Calculated properties

Q: What does r2SCAN meta-GGA give for Gd17BiO27 (gadolinium bismuth oxide) (P3, trigonal) (remark: the magnetic order is undecided)?
A: The highest magnetic moment on any atom is 6.86 μ_B, the saturation magnetisation μ_0M_s is 0.12 T and the energy of the lowest non-ferromagnetic order relative to the ferromagnetic state is -5 meV per magnetic atom.